First-principles data

wurtzite AlN with 25% Zn and 25% Hf on the cation sublattice, σ = 0, Al24Zn12Hf12N48 SQS (one configuration), homogeneous P reversal, wurtzite → h-BN-like → inverted wurtzite | HSE06 on r2SCAN+rVV10 geometries | calculated band gap (at the transition state): 2.09 eV